With r²SCAN ΔSCF on HSE06 geometries, we obtain for an O atom (bonded to 2 Hf at 2.08 to 2.22 Å and 1 Zr at 2.11 Å; 4.0 Å from the defect's centre; 4.6 Å into the orthorhombic Hf0.5Zr0.5O2 from the interface) at interstitial H (charge -1; 4.2 Å into the orthorhombic Hf0.5Zr0.5O2 from the interface) in a stack of amorphous SiO2 with an orthorhombic Hf0.5Zr0.5O2(100) overlayer (remark: atoms' shifts narrowly missed their lab check; one small model of the interface; the alloy is an ordered stand-in) a defect-induced shift in the O 1s binding energy of the same atom of -0.20 eV.